- intermetallic MgLaNi₂Ga₂ (P3̄m1), +2.4% biaxial strain in the (0001) plane, other dimensions held: SevenNet-l3i5 (machine-learned potential) strain energy per atom 13.91 meV per atom, average of the two in-plane principal stresses (tension taken as positive) 4.809 GPa
- potassium vanadium chloride KVCl₆ (F4̄3m), -2% uniaxial strain along [111]: PBEsol strain energy per atom 0.494 meV per atom, stress along the uniaxial loading direction (positive for tension) -0.245 GPa
- cubic TaC, -2.4% biaxial strain in the (111) plane: PET-OMat-S (machine-learned potential) strain energy per atom 22.74 meV per atom, average of the two in-plane principal stresses (tension taken as positive) -14.30 GPa
- Cd₄S₂SeTe (P3m1), -3% uniaxial strain along [0001], other dimensions held: MACE-MPA-0 (machine-learned potential) strain energy per atom 5.984 meV per atom, stress along the uniaxial loading direction (positive for tension) -2.154 GPa
- wolframite-type ZnWO₄, +2% uniaxial strain along [001], other dimensions held: PBEsol strain energy per atom 3.448 meV per atom, stress along the uniaxial loading direction (positive for tension) 5.452 GPa
- intermetallic CuAuSn (I4/mmm), +2% biaxial strain in the (001) plane: HSE12s (remark: doubtful) strain energy per atom 6.641 meV per atom
- Ge₂Te₅ (C2/m), +5.4% shear strain between [100] and [010]: optPBE-vdW strain energy per atom 4.090 meV per atom, stress in shear 0.710 GPa
- indium gallium aluminum arsenide In₂Ga₃AlAs₆ (C222), +3% biaxial strain in the (001) plane, other dimensions held: PBEsol (remark: doubtful: two programs disagree under PBEsol) strain energy per atom 17.74 meV per atom